DFT results

Q: What does r2SCAN+rVV10 give for monoclinic Hf₀.₅Zr₀.₅O₂, space group P21/c, with Mg on 6.25% and Ta on 12.5% of cation sites (zero stress, one Hf₁₃Zr₁₃Ta₄Mg₂O₆₄ special quasirandom structure (SQS))?
A: The ⟨Z*⟩ of Ta is 6.12 e, the ⟨Z*⟩ of Hf is 5.18 e, the ⟨Z*⟩ of Zr is 5.28 e, the ⟨Z*⟩ of Mg is 2.40 e and the ⟨Z*⟩ of O is -2.58 e.